Calculated properties

Crystal; Symmetry; Case; experiment; Method; Remark; Result
Nb5B6; Cmmm; -; -; r2SCAN; -; "clean-limit λ_L (r2SCAN, SOC-corrected where applicable) 45 nm; ξ_clean (r²SCAN, incl. spin-orbit coupling correction, if any) 6120 nm; electron–phonon coupling constant times mean square phonon energy (r2SCAN, including any spin–orbit correction) 692 meV²; r2SCAN logarithmically averaged phonon energy ħω_log, with the spin-orbit coupling correction if any 36.1 meV"
Co4Ta2O9; P-3c1; -; -; Boltzmann equation in r2SCAN+U+rVV10; -; "off-diagonal share of the phonon thermal conductivity at 300 K in an r2SCAN+U BTE calculation 8.94 %; mean phonon Γ/ω at 300 K (r2SCAN+U BTE) 2.65 %"
Ba2Rh2Sn; C2/c; -; -; r2SCAN+rVV10; -; "rigidity modulus 20 GPa; elastic modulus 55 GPa"
ordered In0.5Al0.5Bi; I-42d; -; -; r2SCAN; -; "T_vis (daylight, 200 nm thick film) 0.00 %; −Re(ε)/Im(ε) at a wavelength of 555 nm 0.00; reflectance R at λ = 555 nm 38 %; difference in %R between polarizations (λ = 555 nm) 2 points"
epsilon-FeSi; P213; -; FeSi (phase not stated): saturation moment per atom 0.1 μB (5 K, disordered alloy, per Fe atom, magnetisation measurements); r2SCAN; the magnetic order is undecided; net magnetization 0.00 Bohr magnetons per atom
Zr3Rh3In; Cmcm; -; -; anisotropic Eliashberg theory in r2SCAN; -; anisotropic Migdal–Eliashberg critical temperature T_c calculated with r²SCAN 0.6 K
HfTe4; P21/m; -; -; optB86b-vdW; -; formation enthalpy -0.48 eV/atom
SrCoRuO3(O2); P21/c; -; -; r2SCAN+U; -; "max. atomic moment 2.45 μB; saturation magnetic polarisation J_s 0.00 T; energetic preference for ferromagnetism over the lowest-lying alternative ordering -32 meV per magnetic atom"
ZnAl2; P-3m1; -; -; r2SCAN; -; net magnetization 0.00 Bohr magnetons per atom
Rb5CuO2S; P4/mmm; plane: (1 0 0), donors: 25, acceptors: 25, bias: 0.3, share: 20, permittivity: 23.9; -; HSE06's form (at 20% exact exchange) with spin-orbit coupling; -; "theoretical difference between the lowest direct and fundamental band gaps (E_dir − E_g) 0.02 eV; DOS effective mass of electrons in the n region 0.79 m_e"
Ti5N2; C2/c; -; -; r2SCAN; -; "rigidity modulus 97 GPa; elastic modulus 247 GPa"
Ba5OS4; R-3m; -; -; BSE on r2SCAN; -; "O K-edge XLD 0.62 Mb; redshift of the first oxygen K-edge peak from the conduction band onset by the Bethe-Salpeter equation -0.6 eV"
CaVSi2O6; C2/c; -; -; HSE06; -; "phonon MFP at 50% of cumulative κ_L at 300 K from the HSE06 Boltzmann transport equation 18.2 nm; 4ph share of the total scattering rate of heat-carrying phonons at 300 K (HSE06 phonon BTE) 12.2 %"
CaBi2O6; P-31m; -; -; HSE06; -; theoretical VBM–CBM gap 2.81 eV
Zr8C3O2; C2/m; -; -; r2SCAN; -; "ρ(300 K) for 8 nm × 8 nm wire (r2SCAN, SOC-corrected where applicable) 76.0 μΩ·cm; electron transport relaxation time τ_tr at 300 K (Drude model, r2SCAN, incl. any SOC correction) 8.8 fs; ρ_ph(77 K) from Ziman's formula (r2SCAN, with any SOC correction) 10.75 μΩ·cm; ω_p (r2SCAN + SOC correction, if any) 2.48 eV; temperature coefficient of the phonon-limited resistivity at 300 K (r2SCAN, with any spin-orbit correction) 0.399 % per K; ρ_max/ρ_min over directions (r2SCAN, SOC-corrected where applicable) 2.39"
YMoN3; Pna21; -; -; G₀W₀@r2SCAN; -; "onset energy of fast electron-initiated impact ionization (G0W0) 5.24 eV; onset of fast hole impact ionization (II) in one-shot GW 3.1 eV; hot-electron lifetime 15 eV above the conduction band edge (G0W0) 0.67 fs; theoretical G0W0 band gap used for the impact ionization rates 1.94 eV"